Formula  Symmetry  Case  Theory  Result  measured
Rh2O3(II)-type Ga2O3  -  -  GLLB-SC  calculated minimum direct band gap 4.695 eV  Ga2O3 (β, C2/m): smallest direct gap 4.9 eV (ARPES)
ilmenite CdSnO3  R-3, No. 148  under uniaxial strain of -2.4% in the [1-100] direction  r2SCAN+D3(BJ)-ATM  calculated minimum direct band gap 1.916 eV  unstrained CdSnO3 (ilmenite, R-3): band gap 3.07 eV
Ge2H6O2S  Cmcm, No. 63  uniaxially strained by -2.25% along [010], zero transverse strain  MS0  calculated minimum direct band gap 3.670 eV  -
indium scandium oxide In3ScO6  R-3, No. 148  -  DFT-LDA  calculated minimum direct band gap 2.053 eV  -
Hg4Cd2SeTe5  Cm, No. 8  -  M06-SX  calculated minimum direct band gap 0.416 eV  -
In2Al5As4Sb3  R3m  +1.5% uniaxial strain along [0001], other dimensions held  HSE06 hybrid DFT  calculated minimum direct band gap 0.229 eV  -
RbBiSTe  R3m, No. 160  -  HSE06 hybrid DFT  calculated minimum direct band gap 2.038 eV; orientationally averaged effective hole mass (harmonic average) 0.868 m0  -
tin aluminum oxide SnAl2O4  Cmcm, No. 63  -  HSE06 hybrid DFT  calculated minimum direct band gap 2.677 eV  -